DFT results

[r2SCAN meta-GGA] SrMnSi (space group P4/nmm, no. 129): lattice parameter a = 3.972 angstrom, unit-cell parameter c = 9.384 angstrom, density = 3.828 g/cm^3, nearest-neighbor distance averaged over all atoms = 2.665 angstrom, average bond length from Mn to its 4 closest atoms = 2.397 angstrom